Calculated properties

At the DFT (r2SCAN) level, Cd3MgSeTe3 (space group Cm, #8) shows a hole mass (harmonic mean over directions) of 0.440 m_e.
At the TASK level, Al6YBN8 (space group P3m1, #156) shows a hole mass (harmonic mean over directions) of 1.179 m_e.